crystal  space group  system  functional  remark  result
SiBr₂Cl  C2/m, no. 12  under 1.5 GPa pressure  DD-r2SCANH  -  theoretical band gap 6.92 eV
Ba2Eu2InGa3Al4  I4mm  -  r2SCAN  -  bulk modulus 33 GPa
RbLiZn₃O₄  Cm, no. 8  -  HSE12s  -  theoretical smallest direct gap 3.752 eV
MgZr₂Rh  P4mm, no. 99  under 6 GPa pressure  LAK  -  electronic density of states near the Fermi level (within about 0.2 eV) 0.451 states/eV per atom; ⟨vF⟩ 4.222 10⁵ m/s
CuPbAsO₄  P-1, no. 2  (001)-plane biaxial strain: +0.75%  PBEsol  without LO-TO splitting  ω_max(Γ) 784 cm^-1
PdPt₅Ge₃  Amm2, no. 38  -  HSE06  -  formation energy -0.59 eV atom⁻¹
CaGeIn₄O₈  R3m, no. 160  -  PBEsol  without LO-TO splitting  ω_max(Γ) 640 cm^-1
Cu3Au-type VIr₃  -  -  HISS  -  lowest ω_opt(Γ) (< 0 if imaginary) 130.0 cm^-1